Calculated properties

Within TASK, CaGeO3 in R-3c is found to have a theoretical offset of the lowest direct gap above the band gap from the TASK meta-GGA of 0.13 eV.
Within TASK, P4S10 in P-1 is found to have a theoretical offset of the lowest direct gap above the band gap from the TASK meta-GGA of 0.02 eV.